First-principles data

r2SCAN+rVV10 run on single-layer GaInS₂Se with the α-In₂Se₃ structure, layer sequence S–Ga–Se–In–S from the bottom, polar structure (tetrahedral metal below), homogeneous reversal with the lattice fixed, starting from tetrahedral metal below and octahedral above, s is the all-atom path length (remark: not checked against measurements) finished: electrostatic potential discontinuity Δφ(s = 2.3 Å), upper vacuum minus lower = -0.45 V, electrostatic potential discontinuity Δφ(s = 2.65 Å), upper vacuum minus lower = 0.07 V, electrostatic potential discontinuity Δφ(s = 2.99 Å), upper vacuum minus lower = 0.60 V, electrostatic potential discontinuity Δφ(s = 3.34 Å), upper vacuum minus lower = 0.96 V, electrostatic potential discontinuity Δφ(s = 3.67 Å), upper vacuum minus lower = 1.14 V, electrostatic potential discontinuity Δφ(s = 4.02 Å), upper vacuum minus lower = 1.23 V